{"formula": "low-density non-crystalline InGaZnO4 (mass density 5.24 g/cm³)", "case": "In atom (neighbours O at 2.10, 2.10, 2.11 and 2.15 Å; H at 1.85 Å; nearest metal Zn at 3.25 Å; 1.85 Å from the defect) at interstitial H (charge -1; as H on metal; nearest metals In at 1.9 Å, In at 2.1 Å, Ga at 3.1 Å, Zn at 3.3 Å and Zn at 3.5 Å)", "xc": "LAK ΔSCF on r2SCAN geometries", "remark": "not checked against measurements; a learned potential made the glass; usually not the lowest form at this charge; without the cell's charged background, about 0.2 eV higher per unit of positive charge", "In 3d binding energy relative to the average for indium in the defect-free film [eV]": -0.43}
{"formula": "In-Ga-Zn oxide (amorphous, 2:1:2 metal atomic ratio)", "case": "In atom (neighbours O at 2.09, 2.11, 2.15, 2.17 and 2.18 Å; nearest metal Zn at 2.99 Å), defect-free, quenched sample 3", "xc": "HSE06 ΔSCF on r2SCAN geometries", "remark": "not checked against measurements; a learned potential made the glass", "In 3d binding energy relative to the average for indium in the defect-free film [eV]": 0.06}
{"formula": "In-Ga-Zn oxide (amorphous, 4:2:3 metal atomic ratio)", "case": "In atom (neighbours O at 2.01, 2.07, 2.08 and 2.58 Å; H at 1.89 Å; nearest metal Ga at 3.07 Å; 1.89 Å from the defect) at an O vacancy holding one H (charge +1; as H on metal; the missing O was bonded to 2 In and 2 Zn; nearest metals In at 2.0 Å, Zn at 2.2 Å, In at 2.3 Å, Zn at 2.6 Å and In at 3.4 Å)", "xc": "r2SCAN ΔSCF", "remark": "not checked against measurements; a learned potential made the glass; without the cell's charged background, about 0.2 eV higher per unit of positive charge", "In 3d binding energy relative to the average for indium in the defect-free film [eV]": 0.49}
{"formula": "am-In2O3", "case": "In atom (neighbours O at 2.12, 2.13, 2.17, 2.19, 2.20 and 2.36 Å; nearest metal In at 3.22 Å; 3.09 Å from the defect) at interstitial H (charge +1; as a hydroxyl; nearest metals In at 2.5 Å, In at 2.6 Å, In at 2.9 Å, In at 3.1 Å and In at 3.3 Å)", "xc": "r2SCAN ΔSCF", "remark": "not checked against measurements; a learned potential made the glass; the structure isn't a minimum in HSE06; without the cell's charged background, about 0.2 eV higher per unit of positive charge", "In 3d binding energy relative to the average for indium in the defect-free film [eV]": 0.37}
{"formula": "amorphous In-Ga mixed oxide with a molar In-to-Ga ratio of 1:1", "case": "In atom (with a share of the trapped electrons; neighbours O at 2.24, 2.30, 2.51 and 2.54 Å; nearest metal Ga at 3.23 Å; 3.88 Å from the defect) at interstitial H (charge -1; as a hydroxyl; nearest metals Ga at 2.4 Å, In at 2.6 Å, In at 2.7 Å, Ga at 2.8 Å and Ga at 2.9 Å)", "xc": "LAK ΔSCF on r2SCAN geometries", "remark": "not checked against measurements; a learned potential made the glass; the structure isn't a minimum in HSE06; metals trap two of the electrons, and in HSE06 such forms are almost never as stable as charge +1; includes a lasting rearrangement of the glass; without the cell's charged background, about 0.2 eV higher per unit of positive charge", "In 3d binding energy relative to the average for indium in the defect-free film [eV]": -0.17}
{"formula": "In-Ga-Zn oxide (amorphous, 3:1:2 metal atomic ratio)", "case": "In atom (with a share of the trapped electrons; neighbours O at 2.15, 2.27, 2.29 and 2.35 Å; nearest metal Zn at 2.70 Å; 1.93 Å from the defect) at an O vacancy (charge 0; the missing O was bonded to 3 In and 1 Zn; nearest metals Zn at 1.6 Å, In at 1.9 Å, In at 2.5 Å, In at 2.9 Å and In at 3.1 Å)", "xc": "r2SCAN ΔSCF", "remark": "not checked against measurements; a learned potential made the glass; it may ionize in a larger cell", "In 3d binding energy relative to the average for indium in the defect-free film [eV]": -0.52}
{"formula": "In-Ga-Zn oxide (amorphous, 3:2:1 metal atomic ratio)", "case": "In atom (with a share of the trapped electrons; neighbours O at 2.10, 2.25, 2.27 and 2.29 Å; nearest metal Ga at 2.88 Å; 1.88 Å from the defect) at an O vacancy (charge 0; the missing O was bonded to 2 In and 2 Ga; nearest metals In at 1.9 Å, Ga at 2.2 Å, In at 2.3 Å, Ga at 2.4 Å and In at 2.9 Å)", "xc": "r2SCAN ΔSCF", "remark": "not checked against measurements; a learned potential made the glass", "In 3d binding energy relative to the average for indium in the defect-free film [eV]": -0.70}
{"formula": "In-Ga-Zn oxide (amorphous, 1:3:2 metal atomic ratio)", "case": "In atom (neighbours O at 2.11, 2.14, 2.14, 2.16 and 2.35 Å; nearest metal Ga at 2.97 Å; 2.27 Å from the defect) at an O vacancy (charge +2; the missing O was bonded to 1 In, 1 Ga and 1 Zn; nearest metals Zn at 1.7 Å, Ga at 2.0 Å, In at 2.3 Å, Ga at 2.6 Å and Ga at 2.8 Å)", "xc": "HSE06 ΔSCF on r2SCAN geometries", "remark": "not checked against measurements; a learned potential made the glass; without the cell's charged background, about 0.2 eV higher per unit of positive charge", "In 3d binding energy relative to the average for indium in the defect-free film [eV]": 0.88}
{"formula": "amorphous In-Ga mixed oxide with a molar In-to-Ga ratio of 3:1", "case": "In atom (with a share of the trapped electrons; neighbours O at 2.19, 2.20, 2.25, 2.27 and 2.29 Å; nearest metal In at 3.04 Å; 1.97 Å from the defect) at an O vacancy (charge 0; the missing O was bonded to 3 In; nearest metals In at 1.7 Å, In at 2.0 Å, In at 2.1 Å, In at 3.7 Å and In at 3.7 Å)", "xc": "HSE06 ΔSCF on r2SCAN geometries", "remark": "not checked against measurements; a learned potential made the glass; the structure isn't a minimum in HSE06; it may ionize in a larger cell", "In 3d binding energy relative to the average for indium in the defect-free film [eV]": -0.42}
{"formula": "In-Ga-Zn oxide (amorphous, 2:2:1 metal atomic ratio)", "case": "In atom (neighbours O at 2.07, 2.08, 2.11, 2.22, 2.34 and 2.62 Å; nearest metal In at 3.24 Å), defect-free, quenched sample 4", "xc": "HSE06 ΔSCF on r2SCAN geometries", "remark": "not checked against measurements; a learned potential made the glass", "In 3d binding energy relative to the average for indium in the defect-free film [eV]": 0.15}
{"formula": "In-Ga-Zn oxide (amorphous, 2:1:1 metal atomic ratio)", "case": "In atom (with a share of the trapped electrons; neighbours O at 2.14, 2.18, 2.18 and 2.35 Å; nearest metal In at 2.80 Å; 4.04 Å from the defect) at interstitial H (charge -1; as a hydroxyl; nearest metals In at 2.6 Å, In at 2.7 Å, Zn at 2.8 Å, Ga at 2.8 Å and Zn at 3.2 Å)", "xc": "r2SCAN ΔSCF", "remark": "not checked against measurements; a learned potential made the glass; it may ionize in a larger cell; metals trap two of the electrons, and in HSE06 such forms are almost never as stable as charge +1; without the cell's charged background, about 0.2 eV higher per unit of positive charge", "In 3d binding energy relative to the average for indium in the defect-free film [eV]": -0.73}
{"formula": "amorphous In-Ga-Zn oxide (In:Ga:Zn = 5:1:3)", "case": "In atom (with a share of the trapped electrons; neighbours O at 2.11, 2.16, 2.25 and 2.41 Å; nearest metal In at 2.87 Å; 3.38 Å from the defect) at interstitial H (charge -1; as a hydroxyl; nearest metals Zn at 2.6 Å, In at 2.8 Å, In at 2.9 Å, In at 3.1 Å and In at 3.1 Å)", "xc": "r2SCAN ΔSCF", "remark": "not checked against measurements; a learned potential made the glass; metals trap two of the electrons, and in HSE06 such forms are almost never as stable as charge +1; includes a lasting rearrangement of the glass; without the cell's charged background, about 0.2 eV higher per unit of positive charge", "In 3d binding energy relative to the average for indium in the defect-free film [eV]": -0.23}